First-principles data

Task: estimate the PBEsol+DMFT result for hexagonal TaW4MoN6 (space group #187) (+1.5% biaxial strain in the (11-20) plane).
Answer: largest paramagnetic-state d-shell local moment at long times 0.143 μB, largest instantaneous d-shell moment m_inst 1.742 μB and quasi-particle mass in units of the bare band mass 1.037

Q: What does PBEsol+DMFT give for monoclinic Co2AgNi5 (space group #3) (+0.75% biaxial strain in the (001) plane)?
A: The largest paramagnetic-state d-shell local moment at long times is 1.378 μB, the largest instantaneous d-shell moment m_inst is 1.788 μB and the quasi-particle mass in units of the bare band mass is 3.175.